Computed values

Calculations on hexagonal Hf$_{2}$InN (space group P6$_{3}$/mmc) with r2SCAN+rVV10 yield a mass density of 12.17 g/cm³, a ΔE vs. competing phases of -28 meV/atom, an E$_{coh}$ of 6.39 eV atom⁻¹ and an electronic density of states at the Fermi level N(E$_{F}$) of 0.36 per eV per atom.
With DFT (r2SCAN), we obtain for tetragonal Y$_{2}$InSi$_{2}$ (space group P4/mbm) a mass density of 5.32 g/cm³, a ΔE vs. competing phases of 7 meV/atom, an E$_{coh}$ of 4.74 eV atom⁻¹ and an electronic density of states at the Fermi level N(E$_{F}$) of 0.31 per eV per atom.
Calculations on orthorhombic ScZr$_{2}$O$_{5}$Br (space group Pmn2$_{1}$) with r2SCAN+D4 yield a mass density of 5.03 g/cm³ and a ΔE vs. competing phases of 27 meV/atom.
Calculations on inverse perovskite Tb$_{3}$InN with DFT-PBEsol yield a resistivity ρ at 300 K of 24.1 uOhm cm.
With r2SCAN+rVV10, we obtain for hexagonal LiLaI$_{2}$ (space group P$\bar{6}$m2) a V/N of 29.3 Å3/atom.
With r2SCAN+rVV10 with independent particles and HSE06's gap, at long wavelengths, we obtain for triclinic SiP$_{2}$OF$_{2}$ (space group P1) (gap: HSE06, wavelength: 589, thickness: 500) a n(0) (IPA) of 2.20 and a long-wavelength birefringence in the independent-particle approximation of 0.594.
With r2SCAN+rVV10, we obtain for CsAsS2O8 (space group P1) a mass density of 3.62 g/cm³, a ΔE vs. competing phases of 11 meV/atom and an E$_{coh}$ of 4.28 eV atom⁻¹.
Calculations on CaMgSi (space group Pnma) (wavelength: 300, thickness: 10) with DFT-PBEsol yield a 300 nm reflectivity of 54 %, a −Re(ε)/Im(ε) at a wavelength of 300 nm of 0.62, a L* of 82, a colour coordinate a* of -3, a b* color value (+ yellow, − blue) of 3 and a CIE 1976 a,b chroma of 4.